amorphous SiO2 surface with an OH density of 4.1 nm⁻², reaction O-H* + MoOCl4 → O-MoOCl3* + HCl at a full inhibitor layer of bis(dimethylamino)dimethylsilane (bound by SiMe2(NMe2)2 + H* → SiC4H12N* + C2H7N; 2.1 per nm²), lateral cell area 1.45 nm², under 10 Pa of gas by transition-state theory on r²SCAN+rVV10 (remark: not checked against measurements; one patch of a glass that a learned potential made; the adsorbed precursor is ionized, so this holds only at about one per cell; the slab has a lower form; with estimated vibrations) -> log10 of the net rate per site in s⁻¹, ignoring competing reactions (250 °C) -3.4, log10 of the net rate per site in s⁻¹, ignoring competing reactions (400 °C) -2.9, log10 of the net rate per site in s⁻¹, ignoring competing reactions (550 °C) -2.5